## AsO8PV2 in Amm2, orthorhombic
DFT (PBE) results
average nearest-neighbor distance around As (CN = 4): 1.731 angstrom